Simulation summary

rhombohedral Cl4HK5 in R-3m, no. 166 was studied in DFT (r2SCAN), where its calculated min. direct gap equals 4.623 eV.
tetragonal CaIn2Te4 in I422, no. 97 was studied in DFT (r2SCAN), where its electron effective mass m* equals 0.23 m₀.